crystal, symmetry, system, functional, remark, total spin magnetic moment of the cell [μ_B], highest spin magnetic moment among all atomic sites [μ_B]
CaFe2Si4O12, C2, "N substituting for O (site 5 of 6), 1 in 24", WC, not the ground state, 19, 4.043
monoclinic AlGaO3, No. 8, "neutral Va_Ga (6-fold site), 30-atom cell", PBE, -, 2.998, 0.420
trigonal ordered Mg0.5Cd0.5Te, No. 156, "Sb_Te (site 4 of 6), 1 in 18", r2SCAN, "doubtful: the moment doesn't fit the electron count, so bands are partly filled on this k-mesh", 0.546, 0.116
hexagonal BN, No. 187, "neutral Va_B (site 2 of 2), 36-atom cell", LDA, "doubtful: the moment doesn't fit the electron count, so bands are partly filled on this k-mesh", 0.752, 0.079